With MACE-MPA-0 (machine-learned potential), we obtain for neutral antisite Ag on the Hf sublattice in AgCo$_{4}$Hf (No. 216) (24-atom cell, chemical potentials of the pure elements) an E$_{f}$ of 2.90 eV.

With DFT-HSE06, we obtain for the (100) face of Ge$_{2}$Mn (No. 140) (film 11.7 angstroms in thickness) an electron work function of 4.49 eV.

Calculations on the (010) face of Cu$_{2}$S$_{5}$Sr$_{2}$U (No. 12) (film 3.9 angstroms in thickness) with DFT-HSE06 yield a VBM depth below vacuum of 4.91 eV.

With optPBE-vdW, we obtain for the (100) surface of CdSnZn2Te4 (C2/m) (20.5 Å film) an electron work function of 4.69 eV.

Calculations on CNNbTa (No. 156) with DFT-PBEsol yield a density of states within about 0.4 eV of the Fermi energy of 0.374 states/eV per atom.

With r2SCAN+SOC, we obtain for Lu substituting for La (next to 3 As, 2 Bi and 1 Te) in La6BiAs3Te2 (P-1) (1 in 18) a density of states within about 0.4 eV of the Fermi energy of 0.378 states/eV per atom.

With HISS, we obtain for a (10-10) film of Y3PTe2 (about 11 Å thick (on the ordered crystal's own axes), with Se for the outermost Te) a density of states within about 0.2 eV of the Fermi energy of 0.437 states/eV per atom.

Calculations on Ge$_{2}$SnTe$_{6}$ (No. 15) with DFT-HSE06 yield a calculated smallest direct gap of 0.921 eV.

Calculations on substitutional La on the Y site (next to 6 S) in S$_{3}$Se$_{2}$Y$_{6}$ (No. 12) (substitution level 1/18) with DFT-r2SCAN yield a substitutional energy of -0.21 eV.

Calculations on ordered Zr$_{0.5}$Hf$_{0.5}$S$_{1.5}$Te$_{0.25}$Se$_{0.25}$ (No. 8) with TM (remark: doubtful: it includes the strain energy of another functional's geometry) yield an E$_{mix}$ (ref. ZrHfS$_{3}$Se and ZrHfS$_{3}$Te, both Cm) of -0.736 meV/atom.

With HISS, we obtain for the (010) surface of BaCF (C2/m) (8.7 Å film) a calculated band gap of 4.65 eV.

Calculations on As$_{4}$CuLiNa$_{10}$ (No. 10) with DFT-PBEsol yield a theoretical density of 2.720 g/cc, an average nearest-neighbour interatomic distance of 2.763 Å, an a of 8.703 Å, a unit-cell edge length b of 5.023 Å, a unit-cell parameter c of 8.882 Å and a lattice parameter β (conventional cell) of 109.3 degrees.